| Crystal | Space group | Case | Method | Remark | Result |
|---|---|---|---|---|---|
| A-lanthana | - | nitrogen–vacancy defect pair (N_O–V_La), charge -3, spin 1/2, on the O site with 6 La at a mean 2.73 Å, about C1 symmetry, nucleus: O with 4 La at 2.35 to 2.46 Å, 4.32 Å from the atom with the most spin | hybrid DFT (HSE06) | - | ¹⁷O A_iso -0.67 MHz; ¹⁷O anisotropic HFCC A_aniso (A∥ = A_iso + 2A_aniso) -0.50 MHz; ¹⁷O quadrupole coupling constant -0.54 MHz; asymmetry parameter η 0.11; integrated spin magnetization in the atom's Voronoi volume 0.003 electrons; spin-up minus spin-down p occupation in the atom's PAW sphere 0.002 electrons |
| the reaction SiH2Cl2* → SiHCl2* + H* on Si-terminated TaSi2(10-12) precovered with 11.8 Si per nm² | - | 1.53 nm² cell | rev-vdW-DF2 | - | length of the breaking Si-H bond in the transition state 1.58 angstrom; absolute value of the transition-state imaginary frequency, frozen slab 288 cm-1; net atomic Bader charges summed over the adsorbate in the transition state -0.22 e; ΔE_ZPE‡ for the forward reaction -0.07 eV |
| outward N diffusion at Ru(10-11) | - | N coverage 1.5 nm⁻², lowest-energy subsurface site (depth ≤ 2.15 Å) → lowest-energy adsorption site | rev-vdW-DF2 | this method missed its lab check | overall energy barrier without zero-point correction 0.20 eV; ZPE-corrected barrier minus uncorrected barrier -0.04 eV; preexponential factor A at 300 °C 1e+13 s⁻¹ |
| α-cristobalite SiO2(101) with a single-silanol surface concentration of 4.9 × 10¹⁴ cm⁻² | - | reaction O-GaEt2* + H2O2 → O-GaEt(OOH)* + C2H6 (co-reactant's ligand exchange; following O-H* + GaEt3 → O-GaEt2* + C2H6; the grafted Ga is bonded to one O and one OH of the surface), simulation box cross-sectional area: 1.63 nm2 | r2SCAN+rVV10 | - | ε_HOMO of the starting slab relative to the vacuum level -6.14 eV; E_LUMO − E_vac of the slab before reaction -1.47 eV; Δμz per cell at the TS relative to the surface before reaction (z along the outward normal) 0.21 e Å |
| monoclinic hafnia | - | fluorine–silicon defect pair (F_O–Si_Hf), charge 0, spin 1/2, on the O site with 3 Hf at a mean 2.08 Å, about C1 symmetry, nucleus: Hf with 7 O at 2.03 to 2.24 Å, 3.48 Å from the atom with the most spin | hybrid DFT (HSE06) | the isotropic part lacks core polarization | ¹⁷⁷Hf HFC principal value Aii (lowest in magnitude) 8.23 MHz; principal component of A(¹⁷⁷Hf) with the second-largest magnitude 8.48 MHz; ¹⁷⁷Hf principal hyperfine coupling constant (largest in magnitude) 10.7 MHz |
| monoclinic ZrO2 | P21/c | Ti on Zr's site next to interstitial O, charge +2, atom: Ti with 8 O at 1.92 to 2.24 Å, part of the defect | PBEsol ΔSCF on r2SCAN geometries | such values missed their lab check, which had only other elements | Ti 2p core-level shift with respect to Ti_Zr in the 0 charge state 0.51 eV |
| amorphous InGaZnO4 (cooled at 3 K/ps) | - | H atom (of a hydroxyl; nearest O at 0.972 and 2.20 Å; its O has Ga at 1.94 Å (which has 5 O), In at 2.29 Å (6 O), In at 2.62 Å (6 O)) at interstitial H (charge +1; as a hydroxyl; nearest metals Ga at 2.5 Å, In at 2.7 Å, Ga at 2.9 Å, In at 3.1 Å and Zn at 3.1 Å) | HSE06 on r2SCAN geometries | such values missed their lab check, which had only other elements; a learned potential made the glass | nuclear quadrupole coupling constant C_Q of ²H 0.283 MHz; electric field gradient asymmetry parameter 0.07 |
| amorphous Si40C44H60 (SiC:H, [H] = 42 at.%) | - | reaction Si-C + HBr → Si-Br + H-C of one molecule with one Si-C bond, d(Si–C) = 1.88 Å, site selected for a low-lying TS, Si attacked (3 C + 1 Si), C leaving (2 H + 2 Si, at 111°, 111° and 112° to the bond) | r2SCAN+rVV10 | the glass is a bond-switching model | ΔZPE of the pre-reaction complex (vs. free molecule + bare glass) 0.04 eV; ZPE correction to the TS energy (relative to the gas-phase molecule and the empty glass) 0.00 eV; ΔE_ZPE for the reaction (starting from the free gas and the empty glass) 0.15 eV |
| Mo (molybdenum) | No. 229 | pair of substitutional Cu and Cl atoms on the Mo sublattice, 2.87 Å pair in a 108-site cell, parent sites 3.15 Å apart, 4 host atoms common to both first shells | RPBE on rescaled r2SCAN geometries | the same calculation in r2SCAN missed its lab check on indium's pairs in Cu and Ag | Eb (positive if bound) 0.365 eV |
| clean Ir(111) surface | - | surface Ir atom (bonded to H and 9 Ir; level with the adsorbate-free surface's top heavy atom; one of 3 alike) beside reacted SiH2(NMe2)2 (split into C4H12N2Si (on Ir) and 2 × H (on Ir)), adsorbed at a surface density of 0.98 × 10¹⁴ per cm² | RPBE ΔSCF on r2SCAN+rVV10 geometries | its lab check passed, but had no case like this; other products may be lower | Ir 4f7/2 BE (vs. EF, one-point calibration to experiment) 60.37 eV; ΔBE(Ir 4f7/2) vs. the substrate peak -0.44 eV |
| alpha-aluminum oxide | - | carbon–zinc defect pair (C_O–Zn_Al), charge -1, spin 1, about C1 symmetry, nucleus: O with 4 Al at 1.84 to 1.97 Å, 2.71 Å from the atom with the most spin | hybrid DFT (HSE06) | - | spin-up minus spin-down p occupation in the atom's PAW sphere 0.028 electrons |
| NiSi (nickel monosilicide) | No. 62 | vacancy-mediated migration of beryllium, Si-substitutional, in a pair with V_Si, axes chosen so that c > a > b | DFT (r2SCAN) | - | QTAIM charge of Be in the ground-state configuration 1.50 e; magnetic moment of Be in the lowest-energy state 0 Bohr magnetons; defect relaxation volume in the ground state -9.2 Å³; shortest Be-Ni distance in the lowest-energy state 2.26 angstrom; shortest Be-Si distance in the lowest-energy state 2.55 angstrom |
| freestanding (101)-oriented tetragonal HfO2 (P42/nmc) thin film with a thickness of 6 cation layers | - | indexed on a 3.6 × 3.6 × 5.2 Å cell, with 2 H2O taken up on each face, doped with 1 La for Hf and 1 interstitial H per 45 Å² cell, dopants in the outermost cation layer at the face with the lower vacuum level before doping | r2SCAN on r2SCAN+rVV10 geometries | not checked against measurements; includes the doped film's leaving its phase | energy of solution of hexagonal La2O3 with uptake of H2O and formation of monoclinic HfO2 -1.890 eV per La |
| beta-silicon nitride | - | carbon–titanium defect pair (C_Si–Ti_Si), charge -3, spin 1/2, about C1 symmetry, nucleus: Ti with 4 N at 1.91 to 2.07 Å, part of the defect and with the most spin | PBEsol on HSE06 geometries | transition-metal guests' couplings missed their lab check; the orbital term is left out, and may be large | dipolar hyperfine constant T for ⁴⁷Ti (A∥ = a_iso + 2T) 12.9 MHz |
| reactant complex of the gas-phase abstraction Ir(Me-amd)(CO)2 + NH2 → Ir(CH3NC(CH3)NCH2)(CO)2 + NH3 | - | doublet; Me-amd: N,N'-dimethylacetamidinate | ωB97X-D3(BJ) | - | ΔS(298 K, 1 bar) relative to separated reactants -159.2 J/(mol K); d(Ir–N) of the additional bond between the reactants 1.96 angstrom; Mayer bond order (MBO) of the additional Ir–N bond linking the reactants 0.99; Σq_Hirshfeld (atoms of reactant 1) 0.10 e; spin density summed over the first reactant's atoms 0.78 |
| ordered Hf0.5Zr0.5O2 | No. 7 | substitutional gold impurity at the hafnium site, net spin moment: 1 μB for charge 0, 0 μB for charge -1 | hybrid DFT (HSE06) | the host also self-traps holes; such energies were too low in their lab check | vertical PL energy, valence band hole captured by the defect at q = -1 0.39 eV; vertical optical transition energy for hole ionization at q = 0 2.65 eV |
| uncovered (110) surface of GeO2 with the rutile structure | - | ordered monolayer of the phosphonic acid C4H11O3P (R-PO(OH)2 → RPO3H* + H*, R = butyl, H* on a surface anion), packing density 3.74 molecules/nm², 2 per supercell | rev-vdW-DF2 | this kind of calculation missed its lab check; sensitive to the slab's thickness; such tilts were far too large; a proton has passed between the heads, so the equation gives their average form | average cant angle of the tails, measured from the surface normal 33.5 deg |
| wurtzite zinc oxide | - | copper–indium defect pair (Cu_Zn–In_Zn), charge +1, spin 1/2, about C1 symmetry, nucleus: O with 1 Cu at 1.91 Å and 3 Zn at 1.95 to 2.01 Å, 1.91 Å from the atom with the most spin | DD-PBE0 on HSE06 geometries | the sign means little, as η is near 1 | ¹⁷O quadrupole coupling constant -0.84 MHz |
| gaseous WF5(SH) | - | name: pentafluoro(sulfanyl)tungsten | binary-encounter-Bethe (BEB) theory on G0W0 levels//ωB97X-D3(BJ) | not checked against measurements | maximum total ionisation cross section by electron impact 13.3 Å²; electron energy at the peak of the ionisation cross section 101 eV |
| wurtzite aluminum nitride | - | carbon–hafnium defect pair (C_N–Hf_Al), charge +1, spin 1/2, about C3v symmetry, nucleus: Hf with 3 N at 2.02 to 2.03 Å and 1 C at 2.09 Å, part of the defect, 2.09 Å from the atom with the most spin | hybrid DFT (HSE06) | - | integrated spin magnetization in the atom's Voronoi volume 0.129 electrons; Ns↑ − Ns↓ in the atom's PAW sphere 0.009 electrons; spin-up minus spin-down p occupation in the atom's PAW sphere 0.013 electrons; d-projected spin magnetization within the atom's PAW sphere 0.114 electrons |
| H2* → 2 H* on the (111) facet of NiSi2, Si-terminated and precovered with 15.6 Si per nm² | - | slab area 1.15 × 10⁻¹⁴ cm² per cell | harmonic transition-state theory on r2SCAN+rVV10//rev-vdW-DF2 | the same calculation in rev-vdW-DF2 missed its lab check on clean surfaces' barriers | log10 k_fwd (s⁻¹) at 200 °C -0.3; log10 k_fwd (s⁻¹) at 300 °C 1.2; log10 k_fwd (s⁻¹) at 400 °C 2.4; log10 of the backward rate constant in site⁻¹ s⁻¹ at 300 °C and unit coverages 2.3; log10 of the reaction probability per gas-surface collision at 300 °C -9.8 |
| IrAl | No. 221 | vacancy-mediated migration of iron, substitutional on the Ir site, paired with V_Ir | RPBE on r2SCAN geometries | the same calculation in r2SCAN missed its lab check; may not be converged with the cell's size; an upper bound | diffusion activation energy at constant vacancy concentration 4.39 eV |
| a single Cr adatom at a close-packed step of W(110) | - | - | transition-state theory on r2SCAN+rVV10 | this method missed its lab check on barriers; functionals disagree on its spin; the slab's magnetism may be an artefact | hop frequency per pathway on the terrace at 25 °C 370000 s⁻¹; hop frequency per pathway on the terrace at 100 °C 8.9e+06 s⁻¹; hop frequency per pathway on the terrace at 250 °C 3.4e+08 s⁻¹; hop frequency per pathway on the terrace at 400 °C 2.5e+09 s⁻¹ |
| OH/4H-SiC(0001) (1 OH on every top-layer Si) | - | Al atom (bonded to 3 C, and to O of the surface) of intact adsorbed AlMe3, adsorbed at a surface density of 1.02 × 10¹⁴ per cm² | PBEsol ΔSCF on r2SCAN+rVV10 geometries | not checked against measurements; an idealized termination | aluminum 2p3/2 core-electron binding energy shift (ΔCEBE) from Al bonded to 3 C in an isolated Al(CH₃)₃ molecule -2.20 eV |